Computed values

orthorhombic HfN3Zr2 (Cmcm), (001) in-plane biaxial strain of -1%
functional: LAK
mean density of states in a window of roughly ±0.4 eV centred on EF: 0.291 states/eV per atom

orthorhombic GeO6Si2 (C222), (001) in-plane biaxial strain of -2%
functional: PET-OMAD-S+D3(BJ) (machine-learned potential)
energy difference ΔE with respect to the unstrained lattice: 3.834 meV/atom
average in-plane normal stress (+ tensile, − compressive): -2.119 GPa

Ga4TeSe2S (P3m1), P3m1 order with 25% unlike pairs
functional: LDA
remark: doubtful: it includes the strain energy of another functional's geometry
total energy with respect to the P3m1 configuration with 0% unlike-atom pairs: 0.922 meV/atom

monoclinic NiSi4Ti2W (Pm), (001) in-plane biaxial strain of -1.2%
functional: PBEsol
mean density of states in a window of roughly ±0.2 eV centred on EF: 0.438 states/eV per atom
energy difference ΔE with respect to the unstrained lattice: 3.276 meV/atom
average in-plane normal stress (+ tensile, − compressive): -3.410 GPa

RuAs2 (Pnnm), on the lattice of RuP2
functional: AM05
remark: doubtful: the gap is so narrow that the bands may be inverted
electron band mass: 0.63 m0

monoclinic Co5Pd2Pt3 (P2/m), FM spin arrangement
functional: rSCAN
mean density of states in a window of roughly ±0.4 eV centred on EF: 0.880 states/eV per atom
spin polarisation of the electronic states near the Fermi level: -65.76 %
maximum site-projected spin moment: 2.113 Bohr magnetons

orthorhombic Cd3Hg3Se8Zn2 (Cmm2), (001) in-plane biaxial strain of +1.6%
functional: PBEsol
remark: without LO-TO splitting
top zone-centre optical mode: 204 1/cm

tetragonal Hg7S5Se2 (I-4m2)
functional: PET-MAD-S 1.6+D3(BJ) (machine-learned potential)
ΔHf: -0.3 eV per atom

orthorhombic CoGe2Pd (Pmn2_1), uniaxial strain ε = +1.5% along [100]
functional: PBEsol
mean density of states in a window of roughly ±0.2 eV centred on EF: 0.357 states/eV per atom
energy difference ΔE with respect to the unstrained lattice: 0.442 meV/atom
uniaxial stress (tension positive): 0.799 GPa

orthorhombic Au4CuIn2Sn (Pmm2)
functional: PET-OMat-S (machine-learned potential)
mean atomic volume: 21 Å³/atom

rhombohedral Ca4O5Zn (R-3m)
functional: rigid-ion Morse (force field)
lowest optical phonon frequency at Γ (imaginary shown as negative): 44.96 1/cm

tetragonal MoSe8Zr (P422)
functional: PBE
ΔHf: -0.5 eV per atom

hexagonal CPTa2 (P6_3/mmc)
functional: PBEsol
calculated band-gap energy: 0.0 eV

rutile TaO2 (P42/mnm), +2.25% shear strain between [001] and [100]
functional: PBEsol
average nearest-neighbour interatomic distance: 2.008 Å
shortest O nearest-neighbour distance: 2.008 Å
distance from oxygen to the furthest atom in its first coordination sphere: 2.072 Å

trigonal C2SiV (P3m1)
functional: PBE
bulk modulus: 206 GPa

rhombohedral AlGa3O6 (R3), (0001) in-plane biaxial strain of +2%
functional: PBE
strain component in the direction normal to (0001): -1.245 %

orthorhombic Ag2GaInTe4 (Ama2), (001) in-plane biaxial strain of -1%
functional: PBE
distance from tellurium to the furthest atom in its first coordination sphere: 3.000 Å
strain component in the direction normal to (001): 1.346 %

cubic C6Er2HfMn20 (Fm-3m)
functional: PBE
mean atomic volume: 11 Å³/atom

Pb2ZrTiO6 (P4mm), -1.2% biaxial strain in the (001) plane
functional: LDA
calculated smallest direct gap: 2.232 eV

zinc-blende CdSe
functional: PBE+D4
shear modulus (VRH average): 13.90 GPa
E_VRH: 38.21 GPa
C11: 60.89 GPa
C12: 45.50 GPa
C44: 20.64 GPa
measured: CdSe (F-43m): Young's modulus = 53 GPa (film, on GaSb (211)B substrate, nanoindentation); CdSe (P63mc): shear modulus = 15.3 GPa

hexagonal O3W (P6/mmm)
functional: LAK
calculated smallest direct gap: 1.916 eV
measured: O3W (P21/c): smallest direct gap = 3.5 eV (direct optical gap, photoelectrochemical)

monoclinic Sn2Te8TiZr (P2/m), (100) in-plane biaxial strain of +1.6%
functional: r²SCAN+rVV10
mean density of states in a window of roughly ±0.4 eV centred on EF: 0.473 states/eV per atom

rhombohedral CoLiOS (R3m), at 8 GPa
functional: LDA
calculated smallest direct gap: 0.868 eV

orthorhombic NbO6Pb2Sn (Pmm2)
functional: PBE
mean density of states in a window of roughly ±0.2 eV centred on EF: 0.134 states/eV per atom